{"compound": "amorphous PtAl2 (a-PtAl2)", "system": "melt-and-quench method", "method": "DFT-PBEsol", "remark": "a learned potential made the glass", "ρ [g/cm³]": 8.61, "volume change from the Fm-3m crystal with as many atoms (uncertain by 0.5 points or more) [%]": -6.2}
{"compound": "solid Y(C17H29)2(BH4) (C17H29 has SMILES CC(C)(C)c1cc(C(C)(C)C)[c-](C(C)(C)C)c1)", "system": "molecular solid, C2/c, 2 f.u. per primitive cell, assumed isostructural with the thulium analogue", "method": "rev-vdW-DF2", "mass density [g/cm³]": 1.171, "lattice parameter (unique axis) [Å]": 16.007}
{"compound": "tetragonal CuAl2", "space_group": "I4/mcm, tetragonal", "system": "randomly distributed Zr_Al substitutional defects, Al-site fraction 18%, overall site fraction 11.9/100", "method": "DFT-PBEsol", "remark": "many defects may have changed form on relaxing", "mass density [g/cm³]": 5.11, "relative volume difference from the pristine crystal with the same number of sites (uncertain by 0.5 percentage points or more) [%]": 4.9}
{"compound": "polar Pca2₁ phase of Hf0.25Zr0.75O2 with 3.12 cat.% Mg and compensating vacancies on 1.56% of O sites", "system": "0 GPa, Zr24Hf7MgO63 quasirandom supercell, single configuration", "method": "r2SCAN+rVV10", "ρ [g/cm³]": 6.883, "effective frequency of the polar phonons [cm-1]": 304}